Si(100)-2×1:H, with a single H on every dimer atom, reaction Si-H* + HfI4 → Si-I* + HfHI3, 1.18 nm² periodic slab, gas held at 10 Pa | transition-state theory on ωB97M-V//r²SCAN+rVV10 (remark: r2SCAN+rVV10 missed its lab check on sticking probabilities) | log10 of the net rate per site in s⁻¹ at 150 °C, ignoring competing reactions -7.4 | log10 of the net rate per site in s⁻¹ at 250 °C, ignoring competing reactions -6.3 | log10 of the net rate per site in s⁻¹ at 350 °C, ignoring competing reactions -5.6 | log10 of the net rate per site in s⁻¹ at 450 °C, ignoring competing reactions -5.0
gaseous SnH3(OEt) | PBE0-D3(BJ) | closest Sn-H separation between the central atom and its ligands 1.700 angstrom | largest Sn-H separation between central Sn and a ligand H 1.711 angstrom | Sn-O bond length (central atom to ligand) 1.969 angstrom | IAO atomic charge at the Sn center 0.95 e | Bader charge of the central Sn atom 1.67 e